DFT results

Q: What does DFT (PBEsol) give for ordered NiGe0.5Si0.5 (Pmc21, orthorhombic) (+3% (001) biaxial strain, out-of-plane dimension fixed)?
A: The DOS at EF is 0.315 states/eV per atom, the strain energy is 23.79 meV/atom and the average in-plane normal stress (+ tensile, − compressive) is 9.420 GPa.

Q: What does rVV10 give for Ge2SbGaTe5 (P3m1, trigonal) (remark: doubtful)?
A: The DOS at EF is 0.344 states/eV per atom.

Task: estimate the PBEsol+SOC result for TaMoC2 (P-6m2) (at 3 GPa).
Answer: DOS at EF 0.366 states/eV per atom and average Fermi velocity 4.694 10⁵ m/s

Q: What does AM05 give for HfZrCN (P-6m2, hexagonal) ((0001) in-plane biaxial strain of -2%)?
A: The DOS at EF is 0.246 states/eV per atom, the strain energy is 18.44 meV/atom and the average in-plane normal stress (+ tensile, − compressive) is -12.49 GPa.

Q: What does DFT (PBEsol) give for RuNiAl2 (P4/mmm, tetragonal)?
A: The DOS at EF is 0.349 states/eV per atom and the average Fermi velocity is 5.377 10⁵ m/s.

Q: What does WC give for gamma-TiCu ((100) in-plane biaxial strain of -1%)?
A: The DOS at EF is 0.611 states/eV per atom and the average Fermi velocity is 3.884 10⁵ m/s.

Q: What does SCAN give for LiWO2 (R-3m, rhombohedral)?
A: The DOS at EF is 0.183 states/eV per atom.

Q: What does DFT (PBE) give for WMn (Cmmm, orthorhombic)?
A: The DOS at EF is 0.821 states/eV per atom, the average Fermi velocity is 4.562 10⁵ m/s, the spin polarization near EF is 38.67 % and the maximum spin magnetic moment on a single atom is 1.571 μB.

Q: What does LDA (VWN) give for TaMoCN (P3m1, trigonal)?
A: The DOS at EF is 0.253 states/eV per atom and the average Fermi velocity is 3.490 10⁵ m/s.

Task: estimate the DFT (PBEsol) result for MnCoF4 (Cmmm, orthorhombic) (-0.8% strain applied along the [100] axis).
Answer: DOS at EF 0.372 states/eV per atom, spin polarization near EF 100 %, maximum spin magnetic moment on a single atom 4.478 μB, strain energy 0.531 meV/atom and axial stress under uniaxial loading (tensile positive) -1.109 GPa

Task: estimate the DFT (PBEsol) result for Mn3InN (Pm-3m, cubic) (remark: doubtful).
Answer: DOS at EF 0.858 states/eV per atom

Q: What does BLYP give for Ba2HfMnO6 (P4/mmm, tetragonal) (remark: not the ground state)?
A: The DOS at EF is 0.136 states/eV per atom, the spin polarization near EF is 99.94 % and the maximum spin magnetic moment on a single atom is 2.674 μB.